r2SCAN-D4//ωB97X-D3(BJ) run on dissociative electron capture by gaseous TaHCl3 to give TaHCl2 + Cl⁻ (remark: not checked against measurements) finished: thermochemical threshold at 0 K = 1.10 eV
B2GP-PLYP-D3(BJ)//ωB97X-D3(BJ) run on dissociative electron capture by gaseous SiHClI2 to give SiHClI + I⁻ (remark: not checked against measurements) finished: thermochemical threshold at 0 K = 0.12 eV